Calculated properties

compound & space group & system & functional & result \\
\hline
Sr3La2Sb4 & P63/mmc & - & r²SCAN & theoretical density 4.82 g cm⁻³; energy relative to competing phases 202 meV per atom; crystal binding energy relative to isolated atoms 3.80 eV/atom \\
zinc iron indium oxide ZnFeInO$_{4}$ & Cm & - & r2SCAN+U & theoretical density 5.99 g cm⁻³; energy relative to competing phases 1 meV per atom \\
RbLi(NO3)2 & P212121 & start: r²SCAN & G₀W₀@r2SCAN & lowest direct r2SCAN+G0W0 bandgap 8.14 eV; direct QP gap minus fundamental QP gap (G_0W_0 from r2SCAN) 0.00 eV \\
As$_{9}$F & R3 & - & r2SCAN+rVV10 & shear elastic modulus 11 GPa; Young's modulus 25 GPa \\
calcium magnesium oxide Ca$_{2}$MgO$_{3}$ & Pmn2$_{1}$ & - & r²SCAN & theoretical density 3.23 g cm⁻³; energy relative to competing phases 52 meV per atom; crystal binding energy relative to isolated atoms 5.48 eV/atom \\
TcCCl$_{7}$ & P$\bar{1}$ & - & r2SCAN+rVV10 & largest atom-resolved magnetic moment 1.85 Bohr magnetons; saturation magnetic polarisation J$_{s}$ 0.00 T; energy by which FM order is favored over the best competing order -9 meV per magnetic atom \\
Cr$_{2}$NaOF$_{5}$ & Pmc2$_{1}$ & - & r2SCAN+U & K$_{0}$ 73 GPa \\
Mn$_{6}$NbTa$_{2}$Ti$_{3}$Ge$_{5}$Si & Amm2 & - & r²SCAN & computed electronic band gap 0.00 eV \\
indium molybdenum oxide InMoO$_{3}$ & C2/m & - & r2SCAN+rVV10 & computed electronic band gap 0.20 eV \\
Ti2In & P63/mmc & - & PBEsol & mean atomic volume 17.9 Å³ per atom \\
AlPON$_{2}$ & C2/c & - & r²SCAN & mean atomic volume 8.9 Å³ per atom \\
Co3Si & I4/mcm & (101) surface & r²SCAN & surface energy per unit area 1.92 J/m^2 \\